Calculated properties

aluminum diboride in No. 191, silver-for-aluminum substitution (AgAl), 1 out of 24 by LDA → density of states within about 0.4 eV of the Fermi energy 0.129 states/eV per atom
A15 triniobium aluminide in No. 223, iridium-for-aluminum substitution (IrAl), 1 out of 8 by HSE06 → density of states within about 0.4 eV of the Fermi energy 0.876 states/eV per atom